Calculated properties

| Crystal | Case | Functional | Largest angle subtended at Mo by C and N [°] |
|---|---|---|---|
| gaseous Mo(CO)4(py)⁻ | doublet, anion of: tetracarbonyl(pyridine)molybdenum | ωB97X-D3(BJ) | 173 |